Calculated properties

At the r²SCAN+rVV10 level, SbAsP2 in #8 shows an elastic constant (C11) of 47.6 GPa, an elastic constant (C12) of 15.8 GPa, an elastic constant (C13) of 8.0 GPa, an elastic constant (C22) of 132 GPa, an elastic constant (C23) of 37.3 GPa and an elastic constant (C33) of 34.5 GPa.
According to r²SCAN+rVV10, K2Ni(C4O2S2)2·2H2O in #14 has a field gradient Vzz (K) of 2.27 ×10²¹ V/m², a field gradient's asymmetry (K) of 0.85, a quadrupole coupling size (K) of 3.31 MHz, a highest NQR line (K) of 1.84 MHz, a field gradient Vzz (Ni) of -18.3 ×10²¹ V/m² and a field gradient's asymmetry (Ni) of 0.41.
According to r²SCAN, Hf2MnFe in #225 has a volume of 17.1 Å³ per atom.
According to r²SCAN, CrCoNiGa in #216 has an interband ε2 (3 eV) of 13 and an interband ε2 (5 eV) of 8.3.